DFT results

| crystal | case | functional | remark | result |
|---|---|---|---|---|
| Y2O3 in non-crystalline form | one N2 molecule, guest stationary in the most stable position of one cell, its centre 1.41 Å from the nearest atom of the empty glass, nearest guest–host pair N–O at 2.51 Å | r2SCAN+rVV10 | a learned potential made the glass; bonds of the glass change; counted from a lower form of the glass | guest harm. vib. freq. (highest, glass fixed) 2360 cm⁻¹; harmonic vibrational frequency of the guest's 2nd highest mode with the glass atoms frozen 300 cm⁻¹; harmonic vibrational frequency of the guest's 3rd highest mode with the glass atoms frozen 280 cm⁻¹; 4th highest harmonic vibrational wavenumber of the guest in the rigid glass 210 cm⁻¹; 5th highest harmonic vibrational wavenumber of the guest in the rigid glass 170 cm⁻¹; 6th highest harmonic vibrational wavenumber of the guest in the rigid glass 120 cm⁻¹ |
| clean monoclinic HfO2(-111) slab | Si atom (bonded to 3 H and N; one of 2 alike) of intact adsorbed trisilylamine, 0.76 nm⁻² coverage | PBEsol ΔSCF on r2SCAN+rVV10 geometries | not checked against measurements; at best metastable, as a reacted form is lower | Si 2p3/2 core-electron binding energy shift (ΔCEBE) relative to Si attached to 3 H and N in an isolated SiH3(NSi2H6) molecule -0.74 eV |
| wurtzite zinc(II) oxide | V_Zn-Cu_Zn complex, N↑ − N↓ equivalent to 2 μB at q = -1 and 1 μB at q = -2, higher-lying local minimum at q = -1 | DD-r2SCAN | the carrier changes its orbital on the way; such barriers missed their lab check, and real ones can be far lower | classical e⁻ capture barrier (CCD curve crossing, q_initial = -1) 0.25 eV; Marcus activation energy for electron capture by the defect in charge state -1 0.40 eV; Marcus barrier height for hole trapping at the defect with charge -2 0.19 eV |
| a single Cr adatom at a close-packed step of W(110) | - | transition-state theory on PBEsol with r2SCAN+rVV10's prefactor | the same calculation in r2SCAN+rVV10 missed its lab check on barriers; functionals disagree on its spin | hopping rate per path for step descent at 25 °C 2.7e-05 s⁻¹; hopping rate per path for step descent at 100 °C 0.073 s⁻¹; hopping rate per path for step descent at 250 °C 580 s⁻¹; hopping rate per path for step descent at 400 °C 85000 s⁻¹ |